F on O's site next to F on O's site in HfO2 (Pca21) (charge -1, spin 1/2, on the O site with 3 Hf at a mean 2.10 Å and the O site with 4 Hf at a mean 2.18 Å, about C1 symmetry, nucleus: Hf with 6 O at 2.09 to 2.26 Å, 3.19 Å from the atom with the most spin) was studied in DD-PBE0 on HSE06 geometries (remark: hardly checked against measurements for such a metal; this charge is never the stable one; the electron may be partly the host's own; the orbital term is left out, and may be large; the isotropic part lacks core polarization), where its isotropic hyperfine coupling constant of ¹⁷⁷Hf equals -29.4 MHz and its ¹⁷⁷Hf anisotropic hyperfine parameter b (A∥ = a + 2b) equals 6.76 MHz.